Simulation summary

With r2SCAN with HSE06 band edges, we obtain for a Pt interstitial defect in hawleyite (cadmium sulphide) (remark: a lower state may be missing; such peaks were too low in GaN) an emission peak if radiative (electron capture at charge +1) of 0.86 eV.
Calculations on a Be-for-Y substitution in monoclinic YAl3N4 (Cm) (chemically ordered alloy) with r2SCAN with HSE06 band edges (remark: a charge may not be stable; such peaks were too low in GaN; this method missed its lab check on levels) yield an emission peak if radiative (electron capture at charge 0) of 1.23 eV.
With r2SCAN with HSE06 band edges, we obtain for a Sr-for-Ga substitution in cubic ordered Ga0.75Al0.25P (P-43m) (chemically ordered alloy) (remark: such peaks were too low in GaN; this method missed its lab check on levels) an emission peak if radiative (electron capture at charge 0) of 1.34 eV.
Calculations on a vanadium-for-B substitution in zinc-blende boron arsenide with r2SCAN with HSE06 band edges (remark: such peaks were too low in GaN; this method missed its lab check on levels) yield an emission peak if radiative (hole capture at charge -1) of 0.98 eV.
Calculations on a B-for-Se substitution in cristobalite-like germanium diselenide (I-42d) with r2SCAN+rVV10 with HSE06 band edges (remark: a charge may not be stable; such peaks were too low in GaN) yield an emission peak if radiative (hole capture at charge -2) of 1.37 eV.
With r2SCAN with HSE06 band edges, we obtain for Zr on Zn's site in Zn4SeS3 (P-43m) (an ordered alloy) (remark: such peaks were too low in GaN) an emission peak if radiative (hole capture at charge +1) of 1.25 eV.
Calculations on a Pb-for-La substitution in cubic lanthana (Wyckoff 8a site, 6-fold coordinated by O, mean neighbour distance 2.45 Å) with r2SCAN with HSE06 band edges (remark: such peaks were too low in GaN; this method missed its lab check on levels) yield an emission peak if radiative (electron capture at charge +1) of 1.38 eV.
Calculations on a Pt-for-Al substitution in tetragonal ordered In0.5Al0.5P (P-4m2) with r2SCAN with HSE06 band edges (remark: such peaks were too low in GaN) yield an emission peak if radiative (electron capture at charge 0) of 1.05 eV.
Calculations on a Ta-for-Ti substitution in rhombohedral BTO (R3m) with r2SCAN with HSE06 band edges + a polaron self-interaction correction (remark: such peaks were too low in GaN; this method missed its lab check on levels) yield an emission peak if radiative (hole capture at charge 0) of 2.94 eV.
Calculations on a Nb-for-Mg substitution in cubic ordered Mg0.125Zn0.875Se (F-43m) (chemically ordered alloy) with r2SCAN with HSE06 band edges (remark: such peaks were too low in GaN) yield an emission peak if radiative (electron capture at charge +2) of 1.58 eV.
With r2SCAN with HSE06 band edges, we obtain for a Se-for-O substitution in ferroelectric LN (R3c) (remark: such peaks were too low in GaN) an emission peak if radiative (hole capture at charge 0) of 1.69 eV.
With r2SCAN+rVV10 with HSE06 band edges, we obtain for a Pt interstitial defect in zinc-blende cadmium telluride (remark: a lower state may be missing; such peaks were too low in GaN) an emission peak if radiative (electron capture at charge +1) of 0.95 eV.
With r2SCAN with HSE06 band edges, we obtain for a vanadium-for-Pb substitution in orthorhombic PZO (PbZrO3) (Pbam) (4h site, CN = 8 (O), d_avg = 2.73 Å) (remark: such peaks were too low in GaN; this method missed its lab check on levels) an emission peak if radiative (hole capture at charge +1) of 0.83 eV.
Calculations on Li on Al's site in InAl7N8 (Cm) (an ordered alloy, on the 2a site with 4 N neighbours at a mean 1.91 Å) with r2SCAN with HSE06 band edges + a polaron self-interaction correction (remark: a lower state may be missing; such peaks were too low in GaN) yield an emission peak if radiative (electron capture at charge -1) of 1.88 eV.
With r2SCAN with HSE06 band edges, we obtain for Ag on Hf's site in HfZrO4 (P-1) (an ordered alloy) (remark: such peaks were too low in GaN) an emission peak if radiative (hole capture at charge -3) of 2.04 eV.
With r2SCAN with HSE06 band edges, we obtain for a Ni-for-Ge substitution in α-quartz germania (remark: such peaks were too low in GaN; this method missed its lab check on levels) an emission peak if radiative (electron capture at charge 0) of 2.18 eV.
With r2SCAN+rVV10 with HSE06 band edges, we obtain for a Pb-for-Mo substitution in 2H-molybdenum ditelluride (remark: such peaks were too low in GaN) an emission peak if radiative (hole capture at charge -1) of 0.73 eV.
Calculations on a F interstitial defect in triclinic ordered GeSe0.25S0.75 (P-1) (chemically ordered alloy) with r2SCAN+rVV10 with HSE06 band edges (remark: a lower state may be missing; such peaks were too low in GaN) yield an emission peak if radiative (electron capture at charge 0) of 0.42 eV.
With r2SCAN with HSE06 band edges, we obtain for a Cr interstitial defect in wurtzite beryllia (remark: a lower state may be missing; an unsure finite-size correction; such peaks were too low in GaN) an emission peak if radiative (hole capture at charge +1) of 3.71 eV.
With r2SCAN with HSE06 band edges, we obtain for a Pb-for-Al substitution in cubic ordered In0.25Al0.75As (P-43m) (chemically ordered alloy) (remark: such peaks were too low in GaN; this method missed its lab check on levels) an emission peak if radiative (hole capture at charge 0) of 1.16 eV.
Calculations on a Pt interstitial defect in hafnon (hafnium orthosilicate) with r2SCAN with HSE06 band edges (remark: a lower state may be missing; a charge may not be stable; such peaks were too low in GaN) yield an emission peak if radiative (electron capture at charge +1) of 2.70 eV.
Calculations on a B interstitial defect in galena (lead(II) sulfide) with r2SCAN+rVV10 with HSE06 band edges (remark: a lower state may be missing; such peaks were too low in GaN; this method missed its lab check on levels) yield an emission peak if radiative (hole capture at charge +1) of 0.37 eV.
With r2SCAN with HSE06 band edges, we obtain for a Fe-for-C substitution in orthorhombic silicon carbodiimide nitride (Si2CN4) (Aea2) (remark: such peaks were too low in GaN; this method missed its lab check on levels) an emission peak if radiative (hole capture at charge -1) of 2.46 eV.